DFT results

[r²SCAN ΔSCF on HSE06 geometries] amorphous Al2O3 on β-Ga2O3(-201), Al atom (bonded to 6 O at 1.91 to 2.14 Å; 3.5 Å from the defect's centre; 4.6 Å into the amorphous Al2O3 from the other interface) at interstitial H (charge +1; 4.5 Å into the amorphous Al2O3 from the interface) in a stack (remark: atoms' shifts narrowly missed their lab check; one small model of the interface; the glass has partly ordered; includes a wider rearrangement of the stack; the frozen core made Al's shifts 12% off in test molecules): core-level Al 2p binding-energy shift (relative to the mean line inside the amorphous Al2O3 without the defect) = 0.51 eV